NbZrCN (Pmm2), neutral Nb vacancy (next to 4 C and 2 N), 32-atom cell, from the pure elements
functional: LDA
remark: doubtful: it includes the strain energy of another functional's geometry
formation energy E_f: 4.75 eV

SnSr2BaN (P2/m), Rb-on-Ba substitution, 1 in 6
functional: r²SCAN
DOS within ~0.4 eV of EF: 0.869 states/eV per atom

AlMo2W (P42/mmc)
functional: PET-OMAD-S (machine-learned potential)
Voigt–Reuss–Hill shear modulus: 133.4 GPa
Hill-averaged Young's modulus: 336.6 GPa
elastic constant C11: 464.2 GPa
elastic constant C12: 121.0 GPa
elastic constant C13: 116.8 GPa
elastic constant C33: 479.0 GPa

ordered BeGeP0.5Sb1.5 (C2)
functional: MACE-MPA-0+D3(BJ) (machine-learned potential)
enthalpy of formation: 0.04 eV per atom